## La3YSb4Te4 (P4mm)
r2SCAN+rVV10 results
electric field gradient Vzz at the Sb site: -45.16 10²¹ V/m²
ηQ(Sb): 0.00
highest ¹²¹Sb NQR frequency: 177.9 MHz